First-principles data

Compound & Symmetry & System & Theory & Remark & Result \\
\hline
monoclinic HfO₂ & - & Sn replacing Hf paired with interstitial H, net magnetization 0 μB (q = -1), 1 μB (q = -2), metastable geometry for q = -2 & r2SCAN & one charge is never the lowest (negative U); the pair isn't bound at some charges; from an extrapolated curve; such barriers missed their lab check, and real ones can be far lower & Marcus capture barrier (electron capture at charge -1) 0.17 eV \\
rutile TiO2 & P42/mnm & Y on Ti's site, net spin 1 μB at charge 0 and 0 μB at charge -1 & HISS & depends on the cell's size; from an extrapolated curve; such barriers missed their lab check, and real ones can be far lower & Marcus capture barrier (electron capture at charge 0) 0.53 eV \\
rhombohedral perovskite AlLaO₃ & - & vanadium replacing Al, overall spin moment 2 μB when the defect charge is 0, 3 μB when it is -1 & r2SCAN & the carrier changes its orbital on the way; such barriers missed their lab check, and real ones can be far lower & Marcus capture barrier (electron capture at charge 0) 0.00 eV; Marcus capture barrier (hole capture at charge -1) 2.06 eV \\
4H-SiC & P6₃mc & O replacing C paired with a C vacancy defect, at the h site of C and the k site of C, spin moment 1 μB in charge state +1 and 0 μB in charge state 0 & r2SCAN & such barriers missed their lab check, and real ones can be far lower & Marcus capture barrier (electron capture at charge +1) 0.34 eV; Marcus capture barrier (hole capture at charge 0) 0.37 eV \\
B1 MgO & - & Cu replacing Mg, overall spin moment 2 μB when the defect charge is +1, 1 μB when it is 0 & r2SCAN & such barriers missed their lab check, and real ones can be far lower & Marcus capture barrier (hole capture at charge 0) 0.00 eV \\
c-BAs & - & Ti replacing B, net magnetization 0 μB (q = +1), 1 μB (q = 0), metastable geometry for q = 0 & HSE06 & it has rearranged away from the named sites; other motions may carry the capture; such barriers missed their lab check, and real ones can be far lower & Marcus capture barrier (electron capture at charge +1) 1.34 eV \\
wurtzite GaN & P6₃mc & In replacing Ga paired with a Ga vacancy defect, net magnetization 2 μB (q = -1), 1 μB (q = -2), metastable geometry for q = -2 & r2SCAN & such barriers missed their lab check, and real ones can be far lower & Marcus capture barrier (hole capture at charge -2) 0.72 eV \\
A-La₂O₃ & - & C replacing O, net magnetization 0 μB (q = +6), 1 μB (q = +5), metastable geometry for q = +5 & HSE06 & it has rearranged away from the named sites; one charge is never the lowest (negative U); an unsure charge correction; one vibration describes it poorly; the host also self-traps holes; such barriers missed their lab check, and real ones can be far lower & Marcus capture barrier (hole capture at charge +5) 1.15 eV \\